Within PBEsol, Ge2Zn3O5 (Cm) is found to have a static relative permittivity of 12.9.